DFT results

Task: estimate the MACE-MPA-0 (machine-learned potential) result for AuCuSn₂ (P-6m2).
Answer: lowest optical phonon frequency at Γ (imaginary shown as negative) 40.79 cm⁻¹

Task: estimate the PBE result for CoFeN2 (P-4m2).
Answer: lowest optical phonon frequency at Γ (imaginary shown as negative) 143.5 cm⁻¹

Q: What does PBEsol give for Ag₅Cl₂PS₄ (Amm2)?
A: The lowest optical phonon frequency at Γ (imaginary shown as negative) is 22.21 cm⁻¹, the mean clamped-ion dielectric constant is 7.025 and the mean long-wavelength refractive index is 2.650.

Q: What does PBE give for TiNbC2 (P4/mmm)?
A: The lowest optical phonon frequency at Γ (imaginary shown as negative) is 255.9 cm⁻¹.

Task: estimate the PBE result for α′-Ag₃In (Pm-3m) ((111) biaxial strain, ε∥ = +1.6%, ε⊥ = 0).
Answer: lowest optical phonon frequency at Γ (imaginary shown as negative) 76.22 cm⁻¹

Task: estimate the PBEsol result for wurtzite silicon carbide.
Answer: lowest optical phonon frequency at Γ (imaginary shown as negative) 252.1 cm⁻¹

Task: estimate the PET-MAD-S 1.6+D3(BJ) (machine-learned potential) result for CsRbMg2Br6 (P-6m2).
Answer: lowest optical phonon frequency at Γ (imaginary shown as negative) 14.84 cm⁻¹

Q: What does SevenNet-l3i5 (machine-learned potential) give for EuGaAl3 (I-4m2)?
A: The lowest optical phonon frequency at Γ (imaginary shown as negative) is -38.27 cm⁻¹.

Q: What does rigid-ion Morse (force field) give for tetragonal perovskite barium titanium oxide (uniaxial strain ε = +1.2% along [001]) (remark: doubtful)?
A: The lowest optical phonon frequency at Γ (imaginary shown as negative) is 190.3 cm⁻¹.

Q: What does LDA give for IrSn2 (Fm-3m) (at 3 GPa)?
A: The lowest optical phonon frequency at Γ (imaginary shown as negative) is 156.8 cm⁻¹.

Q: What does PET-OMat-S (machine-learned potential) give for NbCoCu (Imma)?
A: The lowest optical phonon frequency at Γ (imaginary shown as negative) is -32.28 cm⁻¹.

Q: What does PBEsol give for scandium niobate (I-4m2)?
A: The lowest optical phonon frequency at Γ (imaginary shown as negative) is -42.70 cm⁻¹.

Q: What does PET-OMat-S (machine-learned potential) give for niobium phosphide (I4₁md) ((001) biaxial strain, ε∥ = +1%, ε⊥ = 0)?
A: The lowest optical phonon frequency at Γ (imaginary shown as negative) is 174.0 cm⁻¹.

Task: estimate the PBE result for GeO₃Sn (Amm2).
Answer: lowest optical phonon frequency at Γ (imaginary shown as negative) -218.7 cm⁻¹

Q: What does PBEsol give for antifluorite potassium monoxide (Fm-3m) (uniaxial strain ε = +0.8% along [111])?
A: The lowest optical phonon frequency at Γ (imaginary shown as negative) is 155.2 cm⁻¹, the mean clamped-ion dielectric constant is 3.205, the mean long-wavelength refractive index is 1.790 and the birefringence (ne − no) is -0.003.

Q: What does PET-OMAD-S (machine-learned potential) give for GaAl (R-3m) (-1% biaxial strain in the (0001) plane)?
A: The lowest optical phonon frequency at Γ (imaginary shown as negative) is 90.68 cm⁻¹.

Q: What does PBEsol give for ordered Sc₀.₅In₀.₅N (P4/mmm)?
A: The lowest optical phonon frequency at Γ (imaginary shown as negative) is 150.9 cm⁻¹.

Q: What does PBEsol give for Nb2CuAl (Pmmm) (+2% biaxial strain in the (001) plane)?
A: The lowest optical phonon frequency at Γ (imaginary shown as negative) is 98.45 cm⁻¹.

Task: estimate the PW91 result for ordered ZnSe₀.₅Te₀.₅ (P3m1) (8 GPa).
Answer: lowest optical phonon frequency at Γ (imaginary shown as negative) 22.29 cm⁻¹

Task: estimate the PBE result for CuAu-I ordered In₀.₅Ga₀.₅As (P-4m2) (under biaxial strain of -1.5% in the (001) plane).
Answer: lowest optical phonon frequency at Γ (imaginary shown as negative) 56.85 cm⁻¹

Task: estimate the PET-MAD-S 1.6 (machine-learned potential) result for AlFPbS₂ (P4/mmm) (+2.25% [001]/[100] shear strain).
Answer: lowest optical phonon frequency at Γ (imaginary shown as negative) -29.68 cm⁻¹

Q: What does PBE give for hafnium germanate (P-4m2)?
A: The lowest optical phonon frequency at Γ (imaginary shown as negative) is 30.60 cm⁻¹.

Task: estimate the non-SCC DFTB (tight binding) result for SiO2 (Fd-3m) (+2.4% uniaxial strain along [111], other dimensions held).
Answer: lowest optical phonon frequency at Γ (imaginary shown as negative) -69.08 cm⁻¹

Q: What does PW91 give for LuSbO4 (P21212) (remark: doubtful: it relaxed to a cell whose proportions differ from the given one's by over 8%)?
A: The lowest optical phonon frequency at Γ (imaginary shown as negative) is 53.89 cm⁻¹.

Q: What does MACE-MPA-0 (machine-learned potential) give for YTiZr2 (P3m1)?
A: The lowest optical phonon frequency at Γ (imaginary shown as negative) is 22.02 cm⁻¹.

Q: What does MACE-MPA-0 (machine-learned potential) give for AgBrClNa (R3m) ((0001) biaxial strain, ε∥ = +3%, ε⊥ = 0)?
A: The lowest optical phonon frequency at Γ (imaginary shown as negative) is 13.18 cm⁻¹.

Q: What does PBEsol give for Al₃GaO₈Zn₂ (R-3m)?
A: The lowest optical phonon frequency at Γ (imaginary shown as negative) is 177.4 cm⁻¹, the mean clamped-ion dielectric constant is 3.631, the mean long-wavelength refractive index is 1.905 and the birefringence (ne − no) is 0.030.

Task: estimate the MACE-MPA-0 (machine-learned potential) result for GeO₈Si₂Zr (P3m1).
Answer: lowest optical phonon frequency at Γ (imaginary shown as negative) -189.3 cm⁻¹

Q: What does PBE give for scheelite-type INaO₄ (I4₁/a)?
A: The lowest optical phonon frequency at Γ (imaginary shown as negative) is 83.38 cm⁻¹, the mean clamped-ion dielectric constant is 3.114 and the mean long-wavelength refractive index is 1.765.
As measured, INaO4 (I41/a) has a refractive index of 1.705 (H0_4, tetragonal, at 589 nm, in the basal plane).

Task: estimate the PET-OMat-S (machine-learned potential) result for ordered Ta₀.₇₅Nb₀.₂₅Si (Pmmm).
Answer: lowest optical phonon frequency at Γ (imaginary shown as negative) -84.29 cm⁻¹

Q: What does r2SCAN give for barium zinc fluoride (Cmc2₁) (uniaxial strain ε = -0.5% along [100])?
A: The lowest optical phonon frequency at Γ (imaginary shown as negative) is 52.85 cm⁻¹, the mean clamped-ion dielectric constant is 2.406 and the mean long-wavelength refractive index is 1.551.
As measured, unstrained BaZnF4 (Cmc21) has a refractive index of 1.5144 (at 589 nm, middle principal value).

Task: estimate the PW91 result for CdMgSTe (P3m1) (under biaxial strain of +3% in the (0001) plane).
Answer: lowest optical phonon frequency at Γ (imaginary shown as negative) 42.48 cm⁻¹